First-principles data

gaseous Sn(SiH3)3⁻, singlet, anion of: tris(silyl)tin by ωB97X-D3(BJ) → distance from the tin centre to a ligand silicon atom 2.578 Å, Si–Sn–Si valence angle 88 deg